Simulation summary

PET-OMAD-S+D3(BJ) (machine-learned potential) run on Zn3Se2Te (C222) finished: formation energy = -0.49 eV/atom
DFT-LDA run on intermetallic AlZr2Sn (I4/mmm) finished: formation energy = -0.52 eV/atom
DFT (PBEsol) run on sphene (TiCaSiO5) (C2/c) finished: formation energy = -3.13 eV/atom [observed: TiCaSiO5 (sphene): formation enthalpy -2598.7 kJ/mol (298 K)]
mBEEF run on Ba4ClF7 (Pm) finished: formation energy = -3.97 eV/atom
RPA@r2SCAN run on sodium silver chloride (NaAgCl2) (P-4m2) (remark: doubtful: it includes the strain energy of another functional's geometry) finished: formation energy = -1.28 eV/atom
vdW-DF-C09 run on rubidium iridium oxide (Rb4IrO4) (C2/m) (remark: doubtful: it includes the strain energy of another functional's geometry) finished: formation energy = -1.46 eV/atom
r2SCAN meta-GGA run on intermetallic TaRh2Cu (Fm-3m) finished: formation energy = -0.49 eV/atom
PET-OMAD-S (machine-learned potential) run on Al2NP (P3m1) finished: formation energy = -0.72 eV/atom